Calculated properties

RuSbAs (P21/c), temperature: 600, bands: hse06, carriers: electrons, doping: 19
functional: AMSET without the carriers' screening of phonons (r²SCAN's bands fitted to HSE06's, with spin-orbit coupling)
AMSET electron drift mobility at T = 600 K: 48 cm² V⁻¹ s⁻¹
AMSET electron mobility along the second-best axis at 600 K: 56 cm² V⁻¹ s⁻¹
relative contribution of polar optical phonons to electron scattering in the pure crystal at 600 K: 95 %
electron POP scattering rate at 600 K (undoped crystal): 53.1 per ps
μ$_e$ (n = 10¹⁹ cm⁻³, 600 K, AMSET): 44 cm² V⁻¹ s⁻¹
electrical conductivity at an electron concentration of 10¹⁹ cm⁻³ and 600 K (AMSET): 70 S/cm

mercury arsenide HgAs$_2$ (P4$_1$2$_1$2, No. 92), temperature: 600, bands: hse06, carriers: electrons, doping: 19
functional: AMSET without the carriers' screening of phonons (r²SCAN's bands fitted to HSE06's, with spin-orbit coupling)
AMSET electron drift mobility at T = 600 K: 350 cm² V⁻¹ s⁻¹
AMSET electron mobility along the second-best axis at 600 K: 348 cm² V⁻¹ s⁻¹
relative contribution of polar optical phonons to electron scattering in the pure crystal at 600 K: 96 %
electron POP scattering rate at 600 K (undoped crystal): 39.8 per ps
μ$_e$ (n = 10¹⁹ cm⁻³, 600 K, AMSET): 288 cm² V⁻¹ s⁻¹
electrical conductivity at an electron concentration of 10¹⁹ cm⁻³ and 600 K (AMSET): 462 S/cm

barium gold phosphide Ba$_2$AuP (Fm$\bar{3}$m, No. 225), temperature: 600, bands: hse06, carriers: electrons, doping: 19
functional: AMSET without the carriers' screening of phonons (r²SCAN's bands fitted to HSE06's, with spin-orbit coupling)
AMSET electron drift mobility at T = 600 K: 128 cm² V⁻¹ s⁻¹
AMSET electron mobility along the second-best axis at 600 K: 128 cm² V⁻¹ s⁻¹
relative contribution of polar optical phonons to electron scattering in the pure crystal at 600 K: 96 %
electron POP scattering rate at 600 K (undoped crystal): 70.8 per ps
μ$_e$ (n = 10¹⁹ cm⁻³, 600 K, AMSET): 117 cm² V⁻¹ s⁻¹
electrical conductivity at an electron concentration of 10¹⁹ cm⁻³ and 600 K (AMSET): 188 S/cm

BeSnSb2 (I-42d)
functional: AMSET without the carriers' screening of phonons (r²SCAN's bands fitted to HSE06's, with spin-orbit coupling)
AMSET electron drift mobility at T = 600 K: 363 cm² V⁻¹ s⁻¹
peak n-type thermoelectric power factor S²σ at 600 K from AMSET: 47.4 μW/(cm K²)
n-type Seebeck coefficient S (10¹⁹ cm⁻³, 600 K, AMSET): -310 uV/K
peak dimensionless figure of merit for electron carriers at 600 K with an assumed phonon thermal conductivity κ$_{ph}$: 1.44
AMSET electron mobility along the second-best axis at 600 K: 491 cm² V⁻¹ s⁻¹
electron POP scattering rate at 600 K (undoped crystal): 14.6 per ps

ordered Cd$_{0.5}$Zn$_{0.5}$Sb (Pca2$_1$, No. 29), temperature: 600, bands: hse06, carriers: electrons, doping: 19
functional: AMSET without the carriers' screening of phonons (r²SCAN's bands fitted to HSE06's, with spin-orbit coupling)
AMSET electron drift mobility at T = 600 K: 224 cm² V⁻¹ s⁻¹
AMSET electron mobility along the second-best axis at 600 K: 218 cm² V⁻¹ s⁻¹
relative contribution of polar optical phonons to electron scattering in the pure crystal at 600 K: 91 %
electron POP scattering rate at 600 K (undoped crystal): 36.4 per ps
μ$_e$ (n = 10¹⁹ cm⁻³, 600 K, AMSET): 194 cm² V⁻¹ s⁻¹
electrical conductivity at an electron concentration of 10¹⁹ cm⁻³ and 600 K (AMSET): 311 S/cm

TlBiSe$_2$ (thallium bismuth selenide) (R$\bar{3}$m, No. 166), temperature: 600, bands: hse06, carriers: electrons, doping: 19
functional: AMSET without the carriers' screening of phonons (r²SCAN's bands fitted to HSE06's, with spin-orbit coupling)
AMSET electron drift mobility at T = 600 K: 92 cm² V⁻¹ s⁻¹
AMSET electron mobility along the second-best axis at 600 K: 101 cm² V⁻¹ s⁻¹
relative contribution of polar optical phonons to electron scattering in the pure crystal at 600 K: 97 %
electron POP scattering rate at 600 K (undoped crystal): 103.7 per ps
μ$_e$ (n = 10¹⁹ cm⁻³, 600 K, AMSET): 85 cm² V⁻¹ s⁻¹
electrical conductivity at an electron concentration of 10¹⁹ cm⁻³ and 600 K (AMSET): 138 S/cm

PbSn$_2$GeTe$_4$ (Cm, No. 8), temperature: 600, carriers: electrons, doping: 19
functional: AMSET, without screening, in r²SCAN with spin-orbit coupling
AMSET electron drift mobility at T = 600 K: 172 cm² V⁻¹ s⁻¹
n-type Seebeck coefficient S (10¹⁹ cm⁻³, 600 K, AMSET): -277 uV/K
peak n-type thermoelectric power factor S²σ at 600 K from AMSET: 31.4 μW/(cm K²)

GeSbTe (Pnna, No. 52), temperature: 600, bands: hse06, carriers: electrons, doping: 19
functional: AMSET without the carriers' screening of phonons (r²SCAN's bands fitted to HSE06's, with spin-orbit coupling)
AMSET electron drift mobility at T = 600 K: 133 cm² V⁻¹ s⁻¹
AMSET electron mobility along the second-best axis at 600 K: 134 cm² V⁻¹ s⁻¹
relative contribution of polar optical phonons to electron scattering in the pure crystal at 600 K: 92 %
electron POP scattering rate at 600 K (undoped crystal): 45.1 per ps
μ$_e$ (n = 10¹⁹ cm⁻³, 600 K, AMSET): 105 cm² V⁻¹ s⁻¹
electrical conductivity at an electron concentration of 10¹⁹ cm⁻³ and 600 K (AMSET): 168 S/cm

barium cadmium zinc antimonide BaCdZnSb$_2$ (Pnma, No. 62), temperature: 600, bands: hse06, carriers: electrons, doping: 19
functional: AMSET without the carriers' screening of phonons (r²SCAN's bands fitted to HSE06's, with spin-orbit coupling)
AMSET electron drift mobility at T = 600 K: 71 cm² V⁻¹ s⁻¹
AMSET electron mobility along the second-best axis at 600 K: 52 cm² V⁻¹ s⁻¹
relative contribution of polar optical phonons to electron scattering in the pure crystal at 600 K: 91 %
electron POP scattering rate at 600 K (undoped crystal): 78.4 per ps
μ$_e$ (n = 10¹⁹ cm⁻³, 600 K, AMSET): 64 cm² V⁻¹ s⁻¹
electrical conductivity at an electron concentration of 10¹⁹ cm⁻³ and 600 K (AMSET): 104 S/cm

Na2In2Bi2Sb5As (Pmn21)
functional: AMSET without the carriers' screening of phonons (r²SCAN's bands fitted to HSE06's, with spin-orbit coupling)
AMSET electron drift mobility at T = 600 K: 39 cm² V⁻¹ s⁻¹
n-type Seebeck coefficient S (10¹⁹ cm⁻³, 600 K, AMSET): -385 uV/K
AMSET electron mobility along the second-best axis at 600 K: 45 cm² V⁻¹ s⁻¹
electron POP scattering rate at 600 K (undoped crystal): 76.7 per ps
relative contribution of polar optical phonons to electron scattering in the pure crystal at 600 K: 83 %
electrical conductivity at an electron concentration of 10¹⁹ cm⁻³ and 600 K (AMSET): 57 S/cm

thallium copper oxide TlCuO (I$\bar{4}$m2, No. 119), temperature: 600, bands: hse06, carriers: electrons, doping: 19
functional: AMSET without the carriers' screening of phonons (r²SCAN's bands fitted to HSE06's, with spin-orbit coupling)
AMSET electron drift mobility at T = 600 K: 12 cm² V⁻¹ s⁻¹
AMSET electron mobility along the second-best axis at 600 K: 12 cm² V⁻¹ s⁻¹
relative contribution of polar optical phonons to electron scattering in the pure crystal at 600 K: 99 %
electron POP scattering rate at 600 K (undoped crystal): 218.9 per ps
μ$_e$ (n = 10¹⁹ cm⁻³, 600 K, AMSET): 11 cm² V⁻¹ s⁻¹
electrical conductivity at an electron concentration of 10¹⁹ cm⁻³ and 600 K (AMSET): 18 S/cm

Ag2ZnSiTe4 (Pc), temperature: 600, bands: hse06, carriers: electrons, doping: 19
functional: AMSET without the carriers' screening of phonons (r²SCAN's bands fitted to HSE06's, with spin-orbit coupling)
AMSET electron drift mobility at T = 600 K: 152 cm² V⁻¹ s⁻¹
AMSET electron mobility along the second-best axis at 600 K: 146 cm² V⁻¹ s⁻¹
relative contribution of polar optical phonons to electron scattering in the pure crystal at 600 K: 90 %
electron POP scattering rate at 600 K (undoped crystal): 42.2 per ps
μ$_e$ (n = 10¹⁹ cm⁻³, 600 K, AMSET): 87 cm² V⁻¹ s⁻¹
electrical conductivity at an electron concentration of 10¹⁹ cm⁻³ and 600 K (AMSET): 140 S/cm

ordered In$_{0.5}$Ga$_{0.5}$Te (R3m, No. 160), temperature: 600, bands: hse06, carriers: electrons, doping: 19
functional: AMSET without the carriers' screening of phonons (r²SCAN's bands fitted to HSE06's, with spin-orbit coupling)
AMSET electron drift mobility at T = 600 K: 90 cm² V⁻¹ s⁻¹
AMSET electron mobility along the second-best axis at 600 K: 92 cm² V⁻¹ s⁻¹
relative contribution of polar optical phonons to electron scattering in the pure crystal at 600 K: 76 %
electron POP scattering rate at 600 K (undoped crystal): 50.0 per ps
μ$_e$ (n = 10¹⁹ cm⁻³, 600 K, AMSET): 68 cm² V⁻¹ s⁻¹
electrical conductivity at an electron concentration of 10¹⁹ cm⁻³ and 600 K (AMSET): 109 S/cm